Simulation summary

| Formula | Space group | Functional | Remark | Energy above competing phases [meV/atom] |
|---|---|---|---|---|
| KCa2Au4 | I4/mmm | r2SCAN | with spin-orbit coupling | 64 |
| O₄Sr₅Te | Cmmm | r2SCAN | - | 64 |